| Formula | Symmetry | System | Method | Formation energy E_f [eV] |
|---|---|---|---|---|
| AuV6Si | Pm-3 | neutral Si-on-Au antisite defect (Si_{Au}), 32-atom cell, chemical potentials of the pure elements | MACE-MPA-0 (machine-learned potential) | -1.87 |